Computed values

Q: What does DFT-r2SCAN give for the (11-20) face of NiPtFe (P3m1) (6.6 Å film)?
A: The magnetic moment is 1.42 Bohr magnetons per atom.

Q: What does DFT-PBE give for AlGaIn2N4 (P3m1)?
A: The calculated band-gap energy is 0.45 eV.